Ba₃Nb₂O₂(PO₄)₄ [P1̄], Ba self-interstitial (Baᵢ), under the most favorable growth conditions for the defect by r2SCAN with HSE06 band edges (remark: further charges may be stable) => energy of formation for net charge +2 with the electron chemical potential at the VBM -4.75 eV, energy of formation for net charge +1 with the electron chemical potential at the VBM -0.82 eV